Simulation summary

ferroelectric LiNbO3 (R3c), Mo on Li's site
functional: HSE06
remark: less sure for a partly filled d or f shell; an unsure finite-size correction; a charge may not be stable; the host's gap is unsure
(5+/4+) thermodynamic transition level above the valence band edge: 2.70 eV
(5+/4+) thermodynamic transition level below the conduction band edge: 2.53 eV